DFT results

With PBEsol, we obtain for Rb2CaCd2O4 (C2/m, no. 12) (remark: without LO-TO splitting) a highest optical phonon frequency at Γ of 500 cm^-1. Calculations on Ru2CuAl (P4mm, no. 99) with r2SCAN yield a cell volume per atom of 13.0 Å³ per atom. Calculations on Ca2SnTe3 (P-3m1) with r2SCAN yield a cell volume per atom of 32.9 Å³ per atom. With PBEsol, we obtain for CaZrIr2 (P4/mmm, no. 123) (-1.5% (001) biaxial strain) (remark: doubtful) a D(E) averaged from about 0.2 eV below to about 0.2 eV above EF of 0.352 states/eV per atom and an average electron speed at the Fermi level of 6.412 10⁵ m/s.